First-principles data

formula & symmetry & case & functional & remark & result \\
\hline
bare W(110) versus amorphous Si$_3$N$_4$ with 4.3 NH$_2$ and 4.3 NH per nm² & - & initial uptake of (diisopropylamino)silane with no inhibitor, precursor at 10 Pa & transition-state theory on r2SCAN+rVV10 (no better than guessing on published processes) & this method missed its lab check on sticking probabilities; first steps on ideal surfaces, not a film's selectivity; one patch of a glass that a learned potential made; the slab has a lower form; this approach missed its lab check on selectivity; uptake on Si3N4 may be too low; uptake on W(110) may be too high & log10 of the relative uptake rate on W(110) versus Si$_3$N$_4$ at 150 °C 12.6; log10 of the relative uptake rate on W(110) versus Si$_3$N$_4$ at 250 °C 11.4; log10 of the relative uptake rate on W(110) versus Si$_3$N$_4$ at 350 °C 10.6 \\
bixbyite In$_2$O$_3$ & Ia$\bar{3}$ & C–C complex ($\mathrm{C_{O}}$–$\mathrm{C_{O}}$), charge +2, C2 symmetry & RPBE at r2SCAN's lattice & - & d(C–C) at the defect 1.268 Å \\
adsorbate-free Si(001)-(2×1) & - & reaction Si2H6(g) → Si2H5* + H* (dissociative adsorption) at facing atoms of two dimer rows (bare Si and bare Si), 2.36 nm² cell & RPBE//r2SCAN+rVV10 & r2SCAN+rVV10 missed its lab check on barriers; a state with two lone dangling bonds may have a lower, spin-polarized form; the saddle may be that of another motion & barrier height referenced to the adsorbed state 0.13 eV; relative energy of the transition state (zero = separated reactants) 0.26 eV; reverse barrier 1.47 eV; max(E$_j$ − E$_i$) over all states i and later states j of the reaction path 0.26 eV \\
OH/H-terminated Ge(100)-(2×1) (one of each per dimer, all OH on the same side of the dimer row) & - & band of the bend of OH bonded to Ge (2 modes per cell) at the reacting site after the step O-H* + MoO2Cl2 → O-MoO2Cl* + HCl, 1.3 nm² cell & r2SCAN+rVV10 & not checked against measurements; this method's intensities are noisy on Si and Ge, and weak ones by twofold or more; the product may have lower forms & infrared intensity per cell for polarization perpendicular to the surface 30 km/mol \\
vacant Pd site in amorphous Pd$_{80}$Si$_{20}$ & - & mean over sites & RPBE on r2SCAN geometries & not checked against measurements; a learned potential made the glass; sites were chosen for an easy hop of the host's atom & vacancy migration energy by exchange with an adjacent Pd atom 0.31 eV \\
atomic Cl adsorbed on bare Ru(10-10) & - & coverage 1.09 per nm² & r2SCAN+rVV10 & - & net Bader charge of the adsorbate -0.48 e; adsorbate-induced work function change 0.20 eV; adsorbate spin magnetic moment from Hirshfeld partitioning (absolute value) 0.00 Bohr magnetons \\
polar orthorhombic HfO$_2$ (space group Pca2_1) with 6.25% of the cations replaced by In and 6.25% by Ta & - & stress-free, one quasi-random Hf28In2Ta2O64 cell, uniform polarization reversal through the tetragonal structure & HSE06 on r2SCAN+rVV10 geometries & not checked against measurements & switching barrier E$_b$ 75.5 meV per formula unit \\
gaseous RhCp(PMe3) & - & name: (cyclopentadienyl)(trimethylphosphine)rhodium & ωB97M-V//ωB97X-D3(BJ) & a ground state's spin is unsure & ΔE$_{relax}$ (cation, neutral geometry → cation geometry) -0.35 eV; energy change of the anion on relaxation from the neutral geometry -0.25 eV \\